Compound, Theory, Remark, Energy of substitutional Sn relative to the lowest-energy Sn configuration there [eV], Relative stability of the Sn_Ir–V_Ir pair (energy above the most stable Sn state there) [eV]
Sn migration along the fcc Ir Σ11 (113)[1-10] symmetric tilt GB, PBEsol, the same calculation in r2SCAN missed its lab check, 0.00, 0.69